Simulation summary

## germanium (Ge) (P6_3/mmc), slip on (10-10) with slip vector [0001], interlayer distance across the slip plane: 2.31 Å
PBEsol on r²SCAN geometries results
remark: not checked against measurements
unstable stacking fault energy (relaxed only along the normal): 1012 mJ/m²

## Ge–H bond scission by OH⁻(aq) in the SiGe model cluster GeH(SiH3)F–H, plus 3 explicit H2O, etchant conc. 1 M, proceeding associatively
DLPNO-CCSD(T)/CBS//B3LYP-D4 plus ωB97M-V/SMD solvation results
remark: this method missed its lab check; no saddle was found, so a constrained structure stands in for it
Gibbs energy of the first transition state relative to the separated reactants (Ge-O forms, 25 °C): 41.9 kJ/mol

## gas-phase ion-pair formation e⁻ + B(allyl)Me2 → BMe2⁺ + allyl⁻ + e⁻
r²SCAN-D4//ωB97X-D3(BJ) results
remark: not checked against measurements
thermochemical threshold energy at 0 K: 9.09 eV

## AlHI adsorbed on Al/Co-terminated CoAl(110)
rev-vdW-DF2 results
remark: some starts fell apart, so it may be short-lived
net Bader charge on the adsorbate: 0.54 e
work function change on adsorption (one adsorbate per 0.91 nm²): 0.16 eV
highest harmonic wavenumber of the adsorbate: 1763 cm-1

## the reaction Al(CH3CH(CH2)CH3)3I* → Al(CH3CH(CH2)CH3)2I* + CH3CH(CH2)CH3* on Al/Sc-terminated Al3Sc(111)
r²SCAN+rVV10//rev-vdW-DF2 results
remark: this method puts whole depositions too far uphill; an adsorbate has partly split
reaction energy (each species adsorbed separately): -0.71 eV

## gas-phase dissociative electron attachment e⁻ + SiMe2(OEt) → SiMe2 + OEt⁻
r²SCAN-D4//ωB97X-D3(BJ) results
remark: not checked against measurements
thermochemical threshold energy at 0 K: 2.33 eV

## Mg substituting for Ti with an associated O vacancy at the (100) 180° domain wall in the tetragonal phase of PbTiO3, lattice parameters a and b constrained to those of SrTiO3, defect pair with q = 0 at (0.5, 0.5, 0.5) and (0.5, 0.5, 0) in nonpolar parent coordinates, areal pair density 1/(65 Å²), migrating wall held planar
PBEsol on r²SCAN+rVV10 geometries results
remark: not checked against measurements
barrier for the same area of wall without the defect: 0.317 eV

## the aqueous cleavage of the Si-O bond of Si(CH2Cl)(OH)2-OSiH3 (a cluster model of a low-k film or a silane's monolayer) by H3PO4, 3 further explicit waters, etchant at 1 mol/L, associative path
LC-ωPBE-D3(BJ)/SMD//B3LYP-D4 results
remark: this method missed its lab check
Gibbs energy barrier at 25 °C (largest rise from the reactants or any minimum reached first): 76.4 kJ/mol
log10 of the Eyring rate per bond in s⁻¹ (25 °C, 1 mol/L of etchant): -0.6

## wurtzite gallium(III) nitride, Co substituting for Ga, defect charge -1, electron spin 3/2, point symmetry close to C_3v
r²SCAN on HSE06 geometries results
net spin on all the Co atoms: 2.56 electrons
net spin on all the Ga atoms: 0.06 electrons
net spin on all the N atoms: 0.38 electrons

## transfer of the CF3C(O)CC(CF3)O ligand from adsorbed Ir(CF3C(O)CC(CF3)O) to the Ir(211) surface, giving Ir* and CF3C(O)CC(CF3)O*
rev-vdW-DF2 results
remark: the barrier may be too low, as DFT didn't follow the whole path
Ir-O distance in the transition state (breaking bond): 2.54 Å
magnitude of the transition state's imaginary frequency (rigid slab): 18 cm-1
net Bader charge on the adsorbate in the transition state: -1.01 e
zero-point correction to the forward barrier: -0.05 eV

## C in place of one Si atom 0.3 Å below the Si-terminated C49-TiSi2(021) surface, axes a < c < b, C relaxes off the site
r²SCAN+rVV10 on rescaled rev-vdW-DF2 geometries results
remark: the same calculation in rev-vdW-DF2 missed its lab check on pure metals; the real surface would probably be partly covered by its own adatoms
substitution energy (C taken from gaseous CH4 minus 2 H2, Si returned to solid Si): 3.00 eV
segregation energy (from the like site 5.1 Å deep, negative if this site is favored): -1.38 eV

## the gas-phase reaction Ti(NHMe)4 → TiH(NHMe)3 + HN=CH2
ωB97M(2)//ωB97M-V results
remark: not checked against measurements; the saddle lies below the separated products
activation enthalpy at 298 K (one step): 182.2 kJ/mol

## Sb_Se defect in a free-standing 2H-WSe2 monolayer
rev-vdW-DF2 results
remark: not checked against measurements
formation energy when neutral (from solid Sb and solid Se): 2.19 eV

## amorphous SiO2 surface bearing 4.1 OH groups per nm², reaction O-H* + SiMe3(NEt2) → O-SiMe2(NEt2)* + CH4 (first ligand exchange), lateral cell area of 1.45 nm²
rev-vdW-DF2//r²SCAN+rVV10 results
remark: r2SCAN+rVV10 missed its lab check on barriers; one patch of a glass that a learned potential made
activation barrier (from the adsorbed state): 1.42 eV
transition-state energy (relative to the separated reactants): 0.43 eV
reverse barrier (from the adsorbed products): 2.27 eV
overall barrier (largest rise from any state to a later one, desorption included): 1.42 eV

## free-standing ZrO2 slab (parent phase: polar orthorhombic Pca21, orientation: (011), cation layers: 6), polar along c, F⁻ addition (positive face) paired with O-to-F exchange (negative face), 1 of each per cell, in-plane area 38 Å²
PBEsol on r²SCAN+rVV10 geometries results
remark: not checked against measurements; rough, as the bare film leaves this phase
energy change from the bare film (per pair of charges put on the faces, taking up HF and giving off H2O, negative if favorable): -1.381 eV

## intermetallic Al3Ni (Pnma), antisite Ni on the Al sublattice, the 8d Al site
r2SCAN results
relaxation volume (192-site supercell): -5.2 Å³
distance from the defect atom to the nearest Ni atom: 2.50 Å
displacement of the Ni defect atom from the center of its site: 0.13 Å
Bader charge of the Ni defect atom: -1.07 e